DFT results

Q: What does transition-state theory on ωB97M-V//r2SCAN+rVV10 give for the reaction [C5H7O2]* + Ru(tmm)(CO)3 → [C5H7O2]Ru(tmm)(CO)2* + CO (Ru(tmm)(CO)3 = tricarbonyl(trimethylenemethane)ruthenium) at a full inhibitor layer of acetylacetone (enol) (bound by Hacac + OH* → C5H7O2* + H2O; 3.1 per nm²) on a-Ta2O5 (4.7 OH/nm²) (surface cell area 1.27 nm², p = 10 Pa) (remark: not checked against measurements; an unconfirmed saddle; one patch of a glass that a learned potential made; the slab has a lower form; with estimated vibrations)?
A: The log10(net TOF / s⁻¹) at 150 °C, without competing reactions is -18.6, the log10(net TOF / s⁻¹) at 250 °C, without competing reactions is -15.2 and the log10(net TOF / s⁻¹) at 350 °C, without competing reactions is -12.8.

Task: estimate the transition-state theory on r2SCAN+rVV10 result for the reaction PC4H11O3* + PC4H10O3* → P2C8H19O5* + H2O* at a full inhibitor layer of butylphosphonic acid (bound by BuPO3H2 → PC4H10O3* + ½ H2; 5.7 per nm²) on bare ruthenium(0001) (A = 1.57 nm² per cell) (remark: this method missed its lab check on layers' densities and losses; a lower path may exist; faster ways of decomposing weren't searched; other bonds change too; the product can fall back, so it assumes a further step that takes 1 s; the products may lie far above their lowest places).
Answer: log10(net TOF / s⁻¹) at 150 °C, without competing reactions -11.9, log10(net TOF / s⁻¹) at 250 °C, without competing reactions -9.6, log10(net TOF / s⁻¹) at 350 °C, without competing reactions -8.0 and log10(net TOF / s⁻¹) at 450 °C, without competing reactions -6.8